Calculated properties

Within DFT (r2SCAN), K<sub>2</sub>PdS<sub>2</sub> [Immm] (remark: without LO-TO splitting) is found to have an ω<sub>max</sub>(Γ) of 321 cm-1.

FeAs<sub>4</sub> [C222<sub>1</sub>] was studied in DFT (r2SCAN) (remark: without LO-TO splitting), where its ω<sub>max</sub>(Γ) equals 315 cm-1.

Within DFT (r2SCAN), NaYSiS<sub>4</sub> [P2<sub>1</sub>] (remark: without LO-TO splitting) is found to have an ω<sub>max</sub>(Γ) of 572 cm-1.

YFe<sub>2</sub>Si<sub>2</sub> [I4/mmm] was studied in DFT (r2SCAN) (remark: without LO-TO splitting), where its ω<sub>max</sub>(Γ) equals 416 cm-1.

K<sub>2</sub>NiVS<sub>4</sub> [Fddd] was studied in r²SCAN+rVV10 (remark: without LO-TO splitting), where its ω<sub>max</sub>(Γ) equals 473 cm-1.

SrAl<sub>2</sub>O(BO<sub>3</sub>)<sub>2</sub> [R32] was studied in DFT (r2SCAN) (remark: without LO-TO splitting), where its ω<sub>max</sub>(Γ) equals 1289 cm-1.

Ag<sub>5</sub>PS<sub>4</sub>Cl<sub>2</sub> [Amm2] was studied in DFT (r2SCAN) (remark: without LO-TO splitting), where its ω<sub>max</sub>(Γ) equals 510 cm-1.

Within r²SCAN+U, Co<sub>2</sub>O(PO<sub>4</sub>) [C2/c] (remark: without LO-TO splitting) is found to have an ω<sub>max</sub>(Γ) of 1044 cm-1.